Calculations on Hf3Ti2In (Cmmm) with r²SCAN yield a lattice parameter a of 4.340 Å, a unit-cell parameter b of 13.36 Å, a cell length c of 4.216 Å, a D_calc of 10.14 g/cm3, an avg. NN distance r_NN of 2.984 Å and a minimum interatomic distance of 2.961 Å.
With r²SCAN, we obtain for a (110)-oriented film of Sc2HfCu (film thickness ~9 Å, plane indexed on the ordered lattice, Ag replacing the outermost Cu atoms) an average DOS within approximately ±0.2 eV of the Fermi level of 1.127 states/eV per atom.